[r²SCAN] orthorhombic CaBi₂ (001) surface (Cmcm), 11.3-Å-thick slab: mean nearest-neighbour distance = 3.206 Å, film thickness measured between the outermost atomic centers = 9.290 Å, shortest nearest-neighbor distance = 2.988 Å
[GGA-PBEsol] orthorhombic La₄O₂Se₃S (Pmc2₁): hole effective mass (harmonic mean over directions) = 0.902 m0, La₂OS₂–La₂OSe₂ mixing energy (Pnma endmembers as reference) = 7.645 meV atom⁻¹
[GGA-PBEsol] orthorhombic Ga₄AlSb₅ (100) surface (Imm2), 6.5-Å-thick slab (remark: doubtful): E_vac − EF = 4.7 eV
[r²SCAN] hexagonal W₃Pd₃SiGe₂ (P-6): N(E) within ~0.4 eV of EF = 0.557 states/eV per atom
[r²SCAN] trigonal Sn₃Se₂Te (11-20) surface (P-3m1), 8.7-Å-thick slab: CBM depth below vacuum = 3.8 eV
[GGA-PBE] trigonal InAl₂Sb₃ (11-20) surface (P3m1), 9.0-Å-thick slab: CBM depth below vacuum = 3.9 eV
[MACE-MPA-0 (machine-learned potential)] Ga4Al3InSb8 (P3m1): bulk modulus B = 49 GPa
[r²SCAN] monoclinic Hf₂ZrTi₂N₅ (C2/m), neutral N vacancy (next to 2 Hf, 2 Ti and 2 Zr), cell size N_atoms = 30: N(E) within ~0.4 eV of EF = 0.400 states/eV per atom
[GGA-PBEsol] tetragonal TiCoNiAl (P4mm): N(E) within ~0.2 eV of EF = 0.931 states/eV per atom, avg. Fermi velocity vF = 2.673 10⁵ m/s
[GGA-PBEsol] tetragonal Ta₈N₅ (P4/mmm), Sb at the Ta position (site 4 of 4), Sb doping level: 12.5%: N(E) within ~0.4 eV of EF = 0.473 states/eV per atom
[PET-OMAD-S (machine-learned potential)] monoclinic Si₅C (C2/m), Mg at the Si position (site 1 of 5), sublattice concentration 1/20: substitution energy = 1.2 eV
[GGA-PBE] orthorhombic TaNbO₅ (Pmm2), Mo at the Nb position (site 1 of 2), sublattice concentration 1/4: substitution energy = 3.1 eV